Computed values

Task: estimate the r²SCAN+rVV10 with HSE06 band edges result for a hexagonal LiO (0001)/rhombohedral MoS₂ (0001) stack.
Answer: barrier height for holes going from LiO to MoS₂ 0.0401 eV and barrier height for electrons going from MoS₂ to LiO 2.99 eV

Task: estimate the r²SCAN+rVV10 with HSE06 band edges result for a trigonal SrZn₂P₂ (0001)/cubic BaZrO₃ (100) stack.
Answer: barrier height for holes going from SrZn₂P₂ to BaZrO₃ 2.68 eV and barrier height for electrons going from BaZrO₃ to SrZn₂P₂ -0.557 eV

Q: What does r²SCAN+rVV10 with HSE06 band edges give for C2/c Y2GeO5(10-1) on P63/mmc SrIn2P2(0001)?
A: The barrier height for holes going from Y₂GeO₅ to SrIn₂P₂ is -3.92 eV and the barrier height for electrons going from SrIn₂P₂ to Y₂GeO₅ is 0.944 eV.

Q: What does r²SCAN+rVV10 with HSE06 band edges give for a cubic AlSb (100)/cubic Ge (100) stack?
A: The barrier height for holes going from AlSb to Ge is -0.676 eV and the barrier height for electrons going from Ge to AlSb is 0.208 eV.